Formula & Symmetry & Case & Functional & Remark & Result \\
\hline
ZnAl4As4S & #160 & +1.6% biaxial strain parallel to (0001) & r²SCAN & - & volume 22.8 Å³ per atom \\
HfZrSn2S8 & #8 & - & LDA & doubtful: it includes the strain energy of another functional's geometry & formation energy -1.10 eV per atom \\